First-principles data

compound	symmetry	system	theory	remark	isotropic hfcc a(³¹P) [MHz]	axial hyperfine parameter b of phosphorus-31 (with A∥ = a + 2b) [MHz]
zinc-blende InP	F-43m	interstitial H, charge 0, spin 1/2, about C3v symmetry, nucleus: P with 4 In at 2.55 to 2.56 Å, 6.49 Å from the atom with the most spin, mean of 3 alike	r2SCAN on HSE06 geometries	this charge is never the stable one; the isotropic part lacks core polarization	46.8	5.12